First-principles data

PET-OMat-S (machine-learned potential) predicts that BaCuSn3 (space group I4mm) has an elastic constant C44 of 20.78 GPa, a Poisson's ratio (Hill average) of 0.342, a longitudinal speed of sound in a polycrystal of 3.204 km/s, a transverse speed of sound in a polycrystal of 1.570 km/s and an elastic Debye temperature of 173.7 K. PET-OMat-S (machine-learned potential) gives Y3Pd2Al (space group P4/mmm) an elastic constant C44 of 37.34 GPa, a Poisson's ratio (Hill average) of 0.313, a longitudinal speed of sound in a polycrystal of 4.389 km/s, a transverse speed of sound in a polycrystal of 2.289 km/s and an elastic Debye temperature of 270.4 K. PET-OMat-S (machine-learned potential) gives Ti2TaBi (space group P4/mmm) an elastic constant C44 of 58.77 GPa, a Poisson's ratio (Hill average) of 0.308, a longitudinal speed of sound in a polycrystal of 4.202 km/s, a transverse speed of sound in a polycrystal of 2.215 km/s and an elastic Debye temperature of 275.8 K. HSE06 gives FeY3Zn2 (space group P4/mmm) (remark: doubtful: the cell isn't fully relaxed) an elastic constant C44 of 42.27 GPa and a largest spin moment on one atom of 2.870 μB.